Calculated properties

Ga_Si defect near the interface of Si3N4 with the polar faces of Al0.25Ga0.75N, 5.0 Å into the amorphous Si3N4 from interface 2, the N face, (000-1), of Al0.25Ga0.75N against Si3N4, at a site bonded to 4 N; HISS (remark: one site in one model; the same calculation in HSE06 missed its lab check); 0/-1 trap level above the Al0.25Ga0.75N valence band edge 2.72 eV